Simulation summary

At the PBEsol level, the (11-20) surface plane of ordered Ta$_{0.5}$Nb$_{0.5}$C in P-6m2 (6.0 Å slab) shows a mean distance to the closest neighbouring atom of 2.100 Å, a film thickness (nucleus to nucleus) of 4.412 Å and a minimum interatomic distance of 2.027 Å. According to WC, an Al$_\text{Ge}$ center (site 2 of 3) in ordered Ge$_{0.375}$Si$_{0.625}$ in R3m (1 out of 12) has a theoretical HOMO-LUMO gap of 0.000 eV.